{"formula": "TiWTaC3", "sg": "P3m1", "case": "-0.5% biaxial strain in the (0001) plane", "xc": "DFT (PBEsol)", "a-axis lattice constant [Å]": 3.070, "c lattice constant [Å]": 7.581, "theoretical density [g/cm3]": 12.04, "nearest-neighbor distance averaged over all atoms [Å]": 2.169, "shortest Ta–X distance (X in the first shell) [Å]": 2.190, "maximum first-shell bond length around tantalum [Å]": 2.205}
{"formula": "ZnSiO3", "sg": "R32", "case": "+2% biaxial strain in the (0001) plane, other dimensions held", "xc": "MACE-MPA-0 (machine-learned potential)", "E(ε) − E(0) [meV atom⁻¹]": 10.96, "average in-plane stress (tensile positive) [GPa]": 9.061}
{"formula": "AsCdClHg", "sg": "P3m1", "xc": "PBE+D3", "electronic density of states near the Fermi level (within about 0.2 eV) [states/eV per atom]": 0.157}
{"formula": "CaMgMn2Bi4", "sg": "Pmm2", "case": "at 4 GPa", "xc": "DFT-LDA", "remark": "doubtful: the cell isn't fully relaxed", "total magnetic moment per atom [Bohr magnetons per atom]": 0.00}
{"formula": "FeVO4", "sg": "Cmmm", "xc": "PET-OMat-S (machine-learned potential)", "Hill-averaged shear modulus GH [GPa]": 86.87, "Young's modulus E in the Hill approximation [GPa]": 222.6}
{"formula": "Al3Cu4", "sg": "C2/m", "case": "-1% (001) biaxial strain", "xc": "DFT (PBEsol)", "volume [Å³/atom]": 12.7}
{"formula": "SrBaRhO4", "sg": "I4mm", "case": "+1.2% biaxial strain in the (001) plane", "xc": "DFT (PBEsol)", "remark": "doubtful", "electronic density of states near the Fermi level (within about 0.2 eV) [states/eV per atom]": 0.605, "spin polarisation near the Fermi level [%]": -29.11, "largest on-site spin moment [μB]": 0.487}
{"formula": "BiIn3Pd8", "sg": "P-6m2", "xc": "vdW-DF-C09", "E_form [eV atom⁻¹]": -0.39}
{"formula": "CoNiRuSi6", "sg": "I4mm", "case": "at p = 3 GPa", "xc": "PET-OMat-S (machine-learned potential)", "volume [Å³/atom]": 13.5}
{"formula": "As2Hf2S", "sg": "P-3m1", "xc": "PET-OMat-S+D3(BJ) (machine-learned potential)", "remark": "without LO-TO splitting", "highest optical phonon frequency at Γ [cm-1]": 285}
{"formula": "Cu2O4SnZn", "sg": "P4mm", "case": "at p = 1 GPa", "xc": "PBE+D3(BJ)", "volume [Å³/atom]": 13.2}
{"formula": "W2V2Se3Te5", "sg": "P3m1", "case": "spins ferromagnetic", "xc": "DFT (PBE)", "total magnetic moment per atom [Bohr magnetons per atom]": 0.14}
{"formula": "BaSrZr2O6", "sg": "Pmm2", "case": "-0.75% biaxial strain in the (001) plane", "xc": "DFT (PBEsol)", "electron band mass [m_e]": 0.52}
{"formula": "Fe2Pd3Pt3", "sg": "P4mm", "case": "-2.25% (001) biaxial strain", "xc": "PET-OMat-S (machine-learned potential)", "volume [Å³/atom]": 14.5}
{"formula": "SnGe10Si", "sg": "Pm", "case": "+0.75% shear strain between [001] and [010]", "xc": "r2SCAN meta-GGA", "nearest-neighbor distance averaged over all atoms [Å]": 2.449, "shortest Sn–X distance (X in the first shell) [Å]": 2.565, "maximum first-shell bond length around tin [Å]": 2.618}
{"formula": "MgS2Te2Zn3", "sg": "P3m1", "xc": "PBE+D3(BJ)", "elastic Debye temperature θD [K]": 238.6}
{"formula": "Al2InN3", "sg": "C2/m", "case": "constrained to the Sc2InN3 lattice", "xc": "DFT (PBEsol)", "nearest-neighbor distance averaged over all atoms [Å]": 2.081, "Al-site bond length averaged over the 6 nearest neighbours [Å]": 2.247}
{"formula": "MoN6W5", "sg": "Imm2", "case": "+4.5% (001) biaxial strain", "xc": "r2SCAN meta-GGA", "volume [Å³/atom]": 11.1}
{"formula": "FeSi-type RuSi", "xc": "PET-MAD-S 1.6 (machine-learned potential)", "bulk modulus B0 [GPa]": 164}
{"formula": "Ga2InLi3S6", "case": "two-dimensional (2D) nanosheet", "xc": "DFT (PBEsol)", "E_form [eV atom⁻¹]": -0.81}
{"formula": "Si4TaTi", "sg": "P2_1/m", "case": "-1% (001) biaxial strain", "xc": "DFT-LDA", "a-axis lattice constant [Å]": 6.922, "unit cell dimension b [Å]": 3.521, "c lattice constant [Å]": 7.071, "theoretical density [g/cm3]": 6.788, "nearest-neighbor distance averaged over all atoms [Å]": 2.478, "shortest Ta–X distance (X in the first shell) [Å]": 2.592}
{"formula": "NbPtS4", "sg": "P2/m", "xc": "rev-vdW-DF2", "density of states at the Fermi energy [states/eV per atom]": 0.661}
{"formula": "BaGe", "sg": "Cmcm", "xc": "PET-OMat-S (machine-learned potential)", "E_form [eV atom⁻¹]": -0.61}
{"formula": "BaO6SrTi2", "sg": "I4mm", "xc": "rigid-ion Morse (force field)", "remark": "doubtful", "volume [Å³/atom]": 12.5}